r2SCAN-L predicts that orthorhombic MnVO4 in Pmc2_1 has a density of states within about 0.4 eV of the Fermi level of 0.344 states/eV per atom, a spin polarisation near the Fermi level of 51.20 % and a largest spin moment on one atom of 2.849 μB.
HSE predicts that lacunar spinel Nb4GaS8 (P = 2 GPa) has a density of states within about 0.4 eV of the Fermi level of 0.420 states/eV per atom.
HSE predicts that triclinic Sn4SbAs2 in P1 has a density of states within about 0.4 eV of the Fermi level of 0.286 states/eV per atom.
GGA-PBEsol predicts that CdWSe4 in P2/c (on the lattice of MgWSe4) has a density of states within about 0.4 eV of the Fermi level of 0.353 states/eV per atom.
r2SCAN+D3(BJ) predicts that tetragonal Ca3Fe2O5Br2 in I4/mmm (biaxial ε∥ = -4.5%, (001) plane) has a density of states within about 0.4 eV of the Fermi level of 0.221 states/eV per atom, a spin polarisation near the Fermi level of -53.09 %, a largest spin moment on one atom of 3.612 μB, an energy relative to the unstrained cell of 41.21 meV/atom and a mean in-plane stress, positive in tension of -11.00 GPa.
HSEsol predicts that hexagonal Cr3GaC2 in P6_3/mmc has a density of states within about 0.4 eV of the Fermi level of 0.414 states/eV per atom, a spin polarisation near the Fermi level of 48.68 % and a largest spin moment on one atom of 2.183 μB.
TASK gives monoclinic Sn6Ge7Pb3 in Pm a density of states within about 0.4 eV of the Fermi level of 0.129 states/eV per atom.
GGA-PBEsol predicts that tetragonal Sc6Pd2Ga3Sn in I4mm has a density of states within about 0.4 eV of the Fermi level of 0.723 states/eV per atom.
r²SCAN predicts that cubic CuIn4GaO8 in F-43m (remark: doubtful: the average over energy may be far from the value at the Fermi level itself, and can even change the other way) has a density of states within about 0.4 eV of the Fermi level of 0.342 states/eV per atom and a spin polarisation near the Fermi level of -56.24 %.
r²SCAN predicts that monoclinic AlCu11 in C2/m has a density of states within about 0.4 eV of the Fermi level of 0.286 states/eV per atom, a shear modulus (Hill average) of 56.77 GPa, a Young's modulus (Hill average) of 152.2 GPa, a Poisson's ratio (Hill average) of 0.340, a longitudinal speed of sound in a polycrystal of 5.216 km/s and a transverse speed of sound in a polycrystal of 2.566 km/s.
DFT-LDA gives orthorhombic Sn2Si4C3Ge3 in Pmm2 (biaxial ε∥ = +1%, (010) plane) a density of states within about 0.4 eV of the Fermi level of 0.052 states/eV per atom.
MS-B86bl predicts that orthorhombic La4SbSe2S in Fmmm has a density of states within about 0.4 eV of the Fermi level of 0.542 states/eV per atom.